r2SCAN predicts that K9Mn2N6 (P-62m, no. 189) has a maximum on-site magnetic moment of 0.41 μ_B.
r2SCAN+rVV10 predicts that Ca5GeAs2 (Cmcm) has a mass density of 3.28 g cm⁻³, an E_coh of 3.79 eV atom⁻¹ and a density of states at the Fermi energy of 0.042 per eV per atom.
HSE06 predicts that AuScF4 (Imma, no. 74) has a computed energy gap of 2.58 eV.
r2SCAN predicts that YMn2ReO6 (P21) has a maximum on-site magnetic moment of 4.01 μ_B, a magnetization of 0.00 T and an E(lowest non-FM order) − E(FM) of -10 meV per magnetic atom.
r2SCAN predicts that B20 CoSi (P2_13, no. 198) has a V/N of 10.5 Å³ per atom.
PBE gives ReFeB (Pnma) a shear modulus of 159.6 GPa and an elastic modulus (E) of 416 GPa.
r2SCAN+rVV10 predicts that CrSn2TaO6 (R3) has a V/N of 15.5 Å³ per atom.
r2SCAN predicts that NaTcF6 (R-3, no. 148) has a ΔEf of -2.55 eV atom⁻¹.